DFT results

Calculations on Al in an interstitial position in hexagonal InN with DD-RSH-CAM (remark: a further charge may be stable; a lower state may be missing; this method missed its lab check) yield a highest thermodynamically stable charge state of 3 e and a lowest stable defect charge state of 0.00 e.
With r2SCAN with HSE06 band edges, we obtain for a Cl dopant on a C site in monoclinic B4C [Cm, No. 8] (Wyckoff 2a site, 4-fold coordinated by B, mean neighbour distance 1.56 Å) (remark: a further charge may be stable) a highest thermodynamically stable charge state of 3 e.
Calculations on interstitial H in β-MoSi2 [P6222] with HSE06 hybrid DFT (remark: this method missed its lab check) yield a highest thermodynamically stable charge state of 1 e and a lowest stable defect charge state of 0.00 e.
Calculations on interstitial H in bixbyite In2O3 [Ia-3] with HSE06 hybrid DFT (remark: a lower state may be missing) yield a highest thermodynamically stable charge state of 1 e and a lowest stable defect charge state of 0.00 e.
With DD-RSH-CAM, we obtain for K in an interstitial position in 2H-WS2 (remark: a lower state may be missing; this method missed its lab check) a highest thermodynamically stable charge state of 1 e and a lowest stable defect charge state of 0.00 e.
With DD-RSH-CAM, we obtain for Nb on Bi's site in Aurivillius-phase SrBi2Ta2O9 [Cmc21] (remark: a further charge may be stable) a highest thermodynamically stable charge state of 2 e and a lowest stable defect charge state of 0.00 e.
With dielectric-dependent range-separated hybrid r2SCAN, we obtain for Zn-for-W substitution in a freestanding 2H-phase WSe2 monolayer a q_max (stable charge states) of 1 e and a lowest thermodynamically stable charge state of -2 e.
With r2SCAN with HSE06 band edges, we obtain for a Si dopant on a Zn site in wurtzite ZnO [P6_3mc, No. 186] (remark: a further charge may be stable) a highest thermodynamically stable charge state of 2 e and a lowest stable defect charge state of 0.00 e.
Calculations on H in an interstitial position in α-Al2O3 [R-3c, No. 167] with DD-RSH-CAM (remark: this method missed its lab check) yield a highest thermodynamically stable charge state of 1 e and a lowest stable defect charge state of -1 e.
Calculations on vanadium (V, which isn't a vacancy) on Al's site in zinc-blende AlAs [F-43m] with DD-RSH-CAM (remark: this method missed its lab check) yield a highest thermodynamically stable charge state of 0.00 e and a lowest stable defect charge state of -1 e.
With DD-RSH-CAM, we obtain for a Ti dopant on a Ga site in rhombohedral ZnInGaO4 [R3m, No. 160] (remark: a further charge may be stable; this method missed its lab check) a highest thermodynamically stable charge state of 1 e and a lowest stable defect charge state of 0.00 e.
Calculations on interstitial Mo in 1T-HfS2 [P-3m1] with HSE06 hybrid DFT (remark: a lower state may be missing; a further charge may be stable; this method missed its lab check) yield a highest thermodynamically stable charge state of 3 e and a lowest stable defect charge state of 0.00 e.
Calculations on a B dopant on a Mo site in 2H-MoSe2 with DD-RSH-CAM (remark: a charge may not be stable; this method missed its lab check) yield a highest thermodynamically stable charge state of 1 e and a lowest stable defect charge state of -2 e.
Calculations on a Sb dopant on a Te site in zincblende ZnTe with DD-RSH-CAM (remark: a lower state may be missing; a charge may not be stable; a further charge may be stable; this method missed its lab check) yield a highest thermodynamically stable charge state of 1 e.
With HSE06 hybrid DFT, we obtain for Ti in an interstitial position in w-AlN (remark: a lower state may be missing; this method missed its lab check) a highest thermodynamically stable charge state of 4 e and a lowest stable defect charge state of 0.00 e.
With DD-RSH-CAM, we obtain for a P dopant on an O site in wurtzite BeO (remark: a further charge may be stable; this method missed its lab check) a highest thermodynamically stable charge state of 5 e and a lowest stable defect charge state of -1 e.
With DD-RSH-CAM, we obtain for an Au dopant on a Zr site in baddeleyite (ZrO2) a highest thermodynamically stable charge state of 1 e and a lowest stable defect charge state of -3 e.
With DD-RSH-CAM, we obtain for a Si dopant on a N site in monoclinic ScAl7N8 [Cm, No. 8] (chemically ordered alloy, 2a site, 4 Al neighbors, mean bond length 1.94 Å) (remark: a charge may not be stable; the carriers may be the host's own; this method missed its lab check) a highest thermodynamically stable charge state of 7 e.
Calculations on C in an interstitial position in rhombohedral YOF with r2SCAN with HSE06 band edges (remark: a further charge may be stable; a lower state may be missing) yield a highest thermodynamically stable charge state of 4 e and a lowest stable defect charge state of 0.00 e.
Calculations on an As dopant on a N site in c-BN with HSE06 hybrid DFT (remark: a charge may not be stable) yield a highest thermodynamically stable charge state of 2 e.
Calculations on Zr on Y's site in YAl3N4 [Cm] (an ordered alloy) with HSE06 hybrid DFT (remark: a lower state may be missing; a further charge may be stable; this method missed its lab check) yield a highest thermodynamically stable charge state of 1 e and a lowest stable defect charge state of 0.00 e.
Calculations on a P dopant on a Pb site in tetragonal PbTiO3 with DD-RSH-CAM (remark: a further charge may be stable; this method missed its lab check) yield a highest thermodynamically stable charge state of 3 e and a lowest stable defect charge state of 0.00 e.
Calculations on an Ir dopant on a Si site in sinoite (Si2ON2) with DD-RSH-CAM (remark: the carriers may be the host's own; a charge may not be stable) yield a highest thermodynamically stable charge state of 2 e.
With r2SCAN+rVV10 with HSE06 band edges, we obtain for Co on In's site in zinc-blende InP [F-43m] (remark: a charge may not be stable; a further charge may be stable; this method missed its lab check) a highest thermodynamically stable charge state of 2 e.
Calculations on Cu in an interstitial position in tetragonal ZrSiO4 [I4_1/amd, No. 141] with r2SCAN with HSE06 band edges (remark: a lower state may be missing; the carriers may be the host's own; a further charge may be stable) yield a highest thermodynamically stable charge state of 3 e and a lowest stable defect charge state of -1 e.
With HSE06 hybrid DFT, we obtain for a C dopant on an O site in rutile GeO2 (remark: a further charge may be stable) a highest thermodynamically stable charge state of 0.00 e and a lowest stable defect charge state of -1 e.
With r2SCAN+rVV10 with HSE06 band edges, we obtain for a B dopant on a Cd site in wurtzite CdS (remark: this method missed its lab check) a highest thermodynamically stable charge state of 1 e and a lowest stable defect charge state of 0.00 e.
With r2SCAN with HSE06 band edges, we obtain for interstitial N in HfO2 [Pca21] (remark: a lower state may be missing; a further charge may be stable) a highest thermodynamically stable charge state of 3 e and a lowest stable defect charge state of -3 e.
Calculations on a Ru dopant on a Ga site in CuAu-I GaAlAs2 (alloy with an ordered atomic arrangement) with DD-RSH-CAM yield a highest thermodynamically stable charge state of 1 e and a lowest stable defect charge state of -2 e.
With r2SCAN with HSE06 band edges, we obtain for a Pd dopant on a Ge site in zincblende GeSi [F-43m, No. 216] (remark: a further charge may be stable) a highest thermodynamically stable charge state of 0.00 e.
Calculations on a vanadium dopant on a Si site in 3C-SiC [F-43m, No. 216] with DD-RSH-CAM (remark: a lower state may be missing; a further charge may be stable; this method missed its lab check) yield a highest thermodynamically stable charge state of 1 e and a lowest stable defect charge state of -1 e.
Calculations on a C dopant on an O site in cubic Cu2O [Pn-3m, No. 224] with r2SCAN with HSE06 band edges yield a highest thermodynamically stable charge state of 2 e.